Simulation summary

Calculations on InScNP in No. 156 (under biaxial strain of +2.25% in the (0001) plane) with PET-OMAD-S (machine-learned potential) yield a strain energy E_s of 9.678 meV per atom and an average in-plane stress (tensile positive) of 3.514 GPa. Calculations on tetragonal Mn2Sb in P4/nmm (-2.4% biaxial strain in the (001) plane) with SevenNet-l3i5 (machine-learned potential) yield a strain energy E_s of 11.47 meV per atom and an average in-plane stress (tensile positive) of -4.836 GPa. Calculations on kalsilite (KAlSiO4) in No. 173 (under biaxial strain of +1% in the (0001) plane) with GGA-PBE yield a strain energy E_s of 1.057 meV per atom and an average in-plane stress (tensile positive) of 1.084 GPa. Calculations on Al4TeSeS2 in P3m1 (+1% biaxial strain in the (0001) plane) with HSE (remark: doubtful: it includes the strain energy of another functional's geometry) yield a strain energy E_s of -3.710 meV per atom. With PET-OMat-S (machine-learned potential), we obtain for Ba3GeO5 in No. 140 ((001)-plane biaxial strain: +1.5%, cell clamped out of plane) a strain energy E_s of 3.474 meV per atom and an average in-plane stress (tensile positive) of 1.993 GPa. Calculations on YSc3InN5 in No. 160 (shear strain of +0.75% between the [1-100] and [0001] directions) with PET-OMat-S (machine-learned potential) yield a strain energy E_s of 0.205 meV per atom and a σ_shear of 0.716 GPa. With GGA-PBE, we obtain for corundum-type Ga2O3 (+1.2% [0001] uniaxial strain) a strain energy E_s of 1.140 meV per atom and an applied uniaxial stress (σ > 0 for tension) of 3.234 GPa. Calculations on anatase TiO2 (shear strain of +3% between the [100] and [001] directions) with PET-OMat-S (machine-learned potential) yield a strain energy E_s of 1.450 meV per atom and a σ_shear of 1.310 GPa. Calculations on MgZnSiGeO6 in No. 146 (under biaxial strain of +3% in the (0001) plane) with PET-OMat-S+D3(BJ) (machine-learned potential) yield a strain energy E_s of 24.13 meV per atom and an average in-plane stress (tensile positive) of 13.06 GPa. With GGA-PBE, we obtain for HfSnO4 in Cmmm (+1% biaxial strain in the (001) plane) a strain energy E_s of 2.406 meV per atom and an average in-plane stress (tensile positive) of 2.998 GPa. Calculations on MgPb4Se3Te2 in No. 8 (shear strain of +1.5% between the [100] and [010] directions) with GFN1-xTB (tight binding) yield a strain energy E_s of -4.278 meV per atom and a σ_shear of -0.048 GPa. Calculations on MgZnO2 in No. 160 (under biaxial strain of +0.5% in the (0001) plane) with MACE-MPA-0 (machine-learned potential) yield a strain energy E_s of 0.462 meV per atom and an average in-plane stress (tensile positive) of 1.199 GPa. Calculations on GeSi7 in No. 25 (shear strain of +1.5% between the [100] and [010] directions) with GFN1-xTB (tight binding) yield a strain energy E_s of 0.515 meV per atom and a σ_shear of 0.493 GPa. Calculations on Sn3SiO8 in No. 12 ((001)-plane biaxial strain: +1%, cell clamped out of plane) with rigid-ion Morse (force field) yield a strain energy E_s of 3.609 meV per atom and an average in-plane stress (tensile positive) of 5.150 GPa. Calculations on SnGeO4 in No. 65 (-1.5% [001] uniaxial strain) with rigid-ion Morse (force field) yield a strain energy E_s of 2.869 meV per atom and an applied uniaxial stress (σ > 0 for tension) of -5.809 GPa. Calculations on MnFe2Pt2Ni7 in Pmmm (+2% uniaxial strain along [001]) with PET-OMat-S (machine-learned potential) yield a strain energy E_s of 2.288 meV per atom and an applied uniaxial stress (σ > 0 for tension) of 3.120 GPa.